{"formula": "Mg-Cu-Al compound Mg14CuAl", "sg": "P-6m2, hexagonal", "case": "Al_Mg× (next to 1 Al, 1 Cu and 10 Mg), 48-atom simulation cell, with respect to the elemental phases", "xc": "DFT (r2SCAN)", "defect formation energy [eV]": 0.1}
{"formula": "La4BiAsSe2", "sg": "P2/m", "case": "neutral La vacancy (next to 1 As, 2 Bi and 3 Se), 32-atom cell, from the pure elements", "xc": "PET-MAD-S 1.6 (machine-learned potential)", "defect formation energy [eV]": 2.8}
{"formula": "Hf-Pd-Ni-Al compound HfPdNiAl", "sg": "P-3m1, trigonal", "case": "Al_i×, 32-atom simulation cell, with respect to the elemental phases", "xc": "MACE-MPA-0 (machine-learned potential)", "remark": "doubtful: a label or description may not fit the structure that was computed", "defect formation energy [eV]": -0.2}
{"formula": "Mn3ZnF8 (manganese zinc fluoride)", "sg": "C222, orthorhombic", "case": "V_F× (site 2 of 3), 36-atom simulation cell, with respect to the elemental phases", "xc": "hybrid DFT (HSE06)", "remark": "not the ground state", "defect formation energy [eV]": 5.8}
{"formula": "Ti2MoAl", "sg": "P4/mmm", "case": "neutral Mo vacancy, 32-atom cell, from the pure elements", "xc": "MACE-MPA-0 (machine-learned potential)", "defect formation energy [eV]": 2.5}
{"formula": "MnIn2HfO6", "sg": "R3", "case": "neutral In vacancy (site 2 of 2), 40-atom cell, from the pure elements", "xc": "DFT (PBEsol)", "defect formation energy [eV]": 1.9}
{"formula": "HfSnPt2Se8 (hafnium tin platinum selenide)", "sg": "C2/m, monoclinic", "case": "Hf_Pt×, 24-atom simulation cell, with respect to the elemental phases", "xc": "PET-OMAD-S (machine-learned potential)", "remark": "doubtful: it includes the strain energy of another functional's geometry", "defect formation energy [eV]": -1.7}
{"formula": "HfTi4Se5Te5", "sg": "P3m1", "case": "neutral Ti vacancy (site 2 of 4), 45-atom cell, from the pure elements", "xc": "PET-OMat-S (machine-learned potential)", "remark": "doubtful: it includes the strain energy of another functional's geometry", "defect formation energy [eV]": 5.6}
{"formula": "W2MoCo3", "sg": "Pmm2", "case": "neutral Mo-on-W antisite (next to 9 Co, 1 Mo and 2 W), 36-atom cell, from the pure elements", "xc": "DFT (PBEsol)", "defect formation energy [eV]": 0.0}
{"formula": "Cu2HfSSe2", "sg": "P-1", "case": "neutral Se vacancy (4-fold site), 24-atom cell, from the pure elements", "xc": "hybrid DFT (HSE06)", "defect formation energy [eV]": 3.0}
{"formula": "Ca-Ir-Sn compound CaIrSn", "sg": "P31m, trigonal", "case": "V_Ir× (next to 6 Ca and 3 Sn), 27-atom simulation cell, with respect to the elemental phases", "xc": "hybrid DFT (HSE06)", "remark": "doubtful: it includes the strain energy of another functional's geometry", "defect formation energy [eV]": 0.4}
{"formula": "CdHg5S6 (cadmium mercury sulfide)", "sg": "P1, triclinic", "case": "V_Hg× (site 3 of 3), 24-atom simulation cell, with respect to the elemental phases", "xc": "rVV10", "defect formation energy [eV]": 2.3}
{"formula": "Ga7N3As4", "sg": "R3, rhombohedral", "case": "V_Ga× (site 3 of 3), 42-atom simulation cell, with respect to the elemental phases", "xc": "MACE-MPA-0+D3(BJ) (machine-learned potential)", "defect formation energy [eV]": 2.0}
{"formula": "In6N2PAs3", "sg": "P1, triclinic", "case": "P_As× (site 2 of 3), 24-atom simulation cell, with respect to the elemental phases", "xc": "r2SCAN+SOC", "remark": "doubtful: it includes the strain energy of another functional's geometry", "defect formation energy [eV]": 0.0}
{"formula": "Ba-Mg-Al compound Ba3Mg2Al7", "sg": "C2/m, monoclinic", "case": "H_i×, 36-atom simulation cell, with respect to the elemental phases", "xc": "DFT (r2SCAN)", "defect formation energy [eV]": 0.1}
{"formula": "Ag-Al compound Ag4Al3", "sg": "R3, rhombohedral", "case": "H_i×, supercell of 28 atoms, under silver-rich conditions", "xc": "DFT (PBEsol)", "defect formation energy [eV]": 0.7}
{"formula": "In3GaPSb3", "sg": "P1, triclinic", "case": "Ga_Sb× (next to 4 In), 32-atom simulation cell, with respect to the elemental phases", "xc": "OFR2", "remark": "doubtful: it includes the strain energy of another functional's geometry", "defect formation energy [eV]": 1.5}
{"formula": "Sr2CaSbBr3", "sg": "P4/mmm, tetragonal", "case": "Sr_Ca×, 28-atom simulation cell, with respect to the elemental phases", "xc": "DFT (PBEsol)", "defect formation energy [eV]": -0.2}
{"formula": "Sc-Zr-Ir-Ag compound ScZrIrAg", "sg": "F-43m, cubic", "case": "Zr_Ag×, 32-atom simulation cell, with respect to the elemental phases", "xc": "DFT (PBEsol)", "defect formation energy [eV]": 0.5}
{"formula": "Hf-Ga-Bi compound Hf2GaBi3", "sg": "P-4m2, tetragonal", "case": "V_Bi× (5-fold site), 24-atom simulation cell, with respect to the elemental phases", "xc": "optPBE-vdW", "remark": "doubtful: it includes the strain energy of another functional's geometry", "defect formation energy [eV]": 2.4}
{"formula": "Mo4S5Se3", "sg": "P3m1, trigonal", "case": "Se_S× (site 1 of 5), 36-atom simulation cell, with respect to the elemental phases", "xc": "MACE-MPA-0+D3(BJ) (machine-learned potential)", "defect formation energy [eV]": 0.4}
{"formula": "Mg-Pd-Ga compound MgPd2Ga", "sg": "P63/mmc, hexagonal", "case": "V_Mg×, 32-atom simulation cell, with respect to the elemental phases", "xc": "DFT (r2SCAN)", "defect formation energy [eV]": 2.4}
{"formula": "In2GaBP4", "sg": "Pm, monoclinic", "case": "Ga_In× (site 1 of 2), 32-atom simulation cell, with respect to the elemental phases", "xc": "DFT (LDA)", "remark": "doubtful: it includes the strain energy of another functional's geometry", "defect formation energy [eV]": -0.3}
{"formula": "Sc4GeO8", "sg": "C2/m, monoclinic", "case": "V_O× (next to 2 Ge and 1 Sc), 26-atom simulation cell, with respect to the elemental phases", "xc": "DFT (r2SCAN)", "defect formation energy [eV]": 4.6}